When trigonal BaFeS2O8 (space group No. 164) (+1.5% axial strain in the [0001] direction) is calculated with r2SCAN0, the largest spin moment on one atom is 3.679 μB.
We ran LDA on tetragonal manganese copper germanide Mn2CuGe (space group No. 123) (magnetic configuration: parallel) and found that its largest spin moment on one atom is 2.391 μB.